Computed values

Ba2LuO3F in P4/nmm; HSEsol; V/N: 17.8 A^3/atom
ZnNiMnF6 in P4_2nm, #102; r2SCAN+U; E_form: -2.62 eV per atom
LuBi2O4Br in P4/mmm, #123; DFT-r2SCAN; theoretical smallest direct band-gap energy E_g,dir: 2.19 eV
NiTi2Te4 in C2/m, #12; DFT-PBE; V/N: 23.0 A^3/atom